{"formula": "Co2NiBe3", "sg": "Cmcm", "case": "element: Ni", "xc": "r²SCAN, harmonic", "lowest optical phonon at Γ (negative if imaginary) by r2SCAN [cm⁻¹]": 152, "highest phonon at Γ without the LO shift by r2SCAN [cm⁻¹]": 536, "lowest phonon among the waves that double the cell (negative if imaginary) by r2SCAN [cm⁻¹]": 108, "most imaginary phonon (negative, or 0 if there is none) by r2SCAN [cm⁻¹]": 0, "top of the phonon spectrum by r2SCAN [cm⁻¹]": 542, "mean phonon frequency by r2SCAN [cm⁻¹]": 369}